Computed values

vdW-DF3-opt2 run on Cs3VO2S2 (100) (No. 44), 16.3 Å thick finished: VBM depth below vacuum = 4.20 eV
DFT (PBEsol) run on Rb2TeSe2 (110) (No. 36), 6.3 Å thick finished: VBM depth below vacuum = 3.86 eV
HSE03 run on GaAl4Sb5 (I-4m2), (100) surface, 6.5 Å film finished: VBM depth below vacuum = 5.13 eV
TM run on KBaHgSb (110) (No. 216), 14.4 Å thick finished: VBM depth below vacuum = 3.07 eV
N12-SX run on Ba4PbAt4 (C2/m), (110) surface, 9.6 Å film finished: VBM depth below vacuum = 2.96 eV
r²SCAN+rVV10 run on MoTlOCl4 (No. 5), atomically thin sheet, 2L finished: VBM depth below vacuum = 6.45 eV
hybrid DFT (HSE06) run on Zr2N2Se (10-11) (No. 194), 9.2 Å thick finished: VBM depth below vacuum = 6.16 eV
OFR2 run on ordered Mg0.5Zn0.5Se (110) (No. 122), 4.1 Å thick finished: VBM depth below vacuum = 6.14 eV
PBEsol+D3(BJ) run on AsSeCl (P21/m), sheet, 1 layer finished: VBM depth below vacuum = 5.79 eV
DFT (PBEsol) run on CuGaSTe (010) (No. 9), 8.0 Å thick finished: VBM depth below vacuum = 5.15 eV
DFT (PBEsol) run on Ga2NP (010) (No. 8), 7.0 Å thick finished: VBM depth below vacuum = 5.02 eV
r²SCAN+D4 run on GaAl4P4As (Cm), (010) surface, 7.8 Å film finished: VBM depth below vacuum = 5.87 eV
DFT (PBEsol) run on ordered In0.25Al0.75N (11-20) (No. 160), 6.4 Å thick finished: VBM depth below vacuum = 5.45 eV
optPBE-vdW run on Sr2HfS4 (100) (No. 55), 10.9 Å thick finished: VBM depth below vacuum = 5.33 eV
DFT (r2SCAN) run on CdSbO2Cl (P21/m), (010) surface, 8.0 Å film finished: VBM depth below vacuum = 6.19 eV
hybrid DFT (HSE06) run on Cs2KRhCl6 (110) (No. 225), 7.4 Å thick finished: VBM depth below vacuum = 6.45 eV